DFT results

HfZr2VTe8 in C2/m, No. 12 / DFT-LDA / N(E) within ~0.4 eV of EF 0.477 states/eV per atom / spin polarization ratio near the Fermi energy 42.71 % / largest on-site spin moment 1.757 Bohr magnetons
dinickel silicide in Pnma, No. 62, (100)-plane biaxial strain: -0.75% / r2SCAN+rVV10 / N(E) within ~0.4 eV of EF 0.380 states/eV per atom / strain energy per atom 1.235 meV per atom / average of the two in-plane principal stresses (tension taken as positive) -2.577 GPa
silver indium selenide in R3m, No. 160, Pm-ordered, unlike-pair fraction 50% / hybrid DFT (HSE06) / N(E) within ~0.4 eV of EF 0.083 states/eV per atom
Ba4Sn2Bi5 in P2/m, No. 10 / HISS / N(E) within ~0.4 eV of EF 0.374 states/eV per atom
ordered Ta4CoAl0.5Ga0.5 in P422, No. 89, (001)-plane biaxial strain: -1% / mBEEF / N(E) within ~0.4 eV of EF 0.787 states/eV per atom
CoNi7B4 in Amm2, No. 38, +2% strain along [001], no Poisson relaxation / DFT (r2SCAN) / N(E) within ~0.4 eV of EF 0.643 states/eV per atom / spin polarization ratio near the Fermi energy -10.16 % / largest on-site spin moment 1.220 Bohr magnetons
V6Cr5Tl in Immm, No. 71 / DFT (r2SCAN) (remark: doubtful: the average over energy may be far from the value at the Fermi level itself, and can even change the other way) / N(E) within ~0.4 eV of EF 0.807 states/eV per atom
SrLaAgZn in Cm, No. 8 / DFT (PBEsol) / N(E) within ~0.4 eV of EF 0.941 states/eV per atom / energy relative to the ordered Amm2 structure -3.311 meV per atom